Computed values

Crystal; System; Functional; Bond length from Sn to Cl [Å]; Bond length from Sn to hydroxide [Å]; Shortest bond length from Sn to water [Å]; Longest bond length from Sn to water [Å]
[SnCl(OH)(H2O)2](aq); singlet seesaw complex; B3LYP-D4/C-PCM with no outer waters; 2.535; 2.090; 2.596; 2.601